Simulation summary

With HSE, we obtain for Co4FePtNi12 (No. 2) (remark: doubtful: it includes the strain energy of another functional's geometry) an energy relative to the composition-weighted average of Co2FeNi6 and Co2PtNi6 in their C2/m forms of -1.436 meV per atom.